First-principles data

| compound | case | method | remark | electric quadrupole coupling constant C_Q of the O-17 nucleus [MHz] |
|---|---|---|---|---|
| InGaZnO4 (amorphous) | O atom (bonded to 2 In, 1 Ga and 1 Zn at 1.91 to 2.60 Å), defect-free, melt-quenched sample 7 | LAK on r2SCAN geometries | such values missed their lab check; a learned potential made the glass | -1.86 |